DFT results

With DFT-r2SCAN, we obtain for Te substituting for Sb (site 3 of 3) in In4AlSb5 (I-4m2) (10% Te) a computed max. energy gap near E$_{F}$ of 0.244 eV and a computed energy gap between occupied and unoccupied states of 0.000 eV.
Calculations on Ge5Si (P21) with PBE0 yield a computed max. energy gap near E$_{F}$ of 1.190 eV and a computed energy gap between occupied and unoccupied states of 1.190 eV.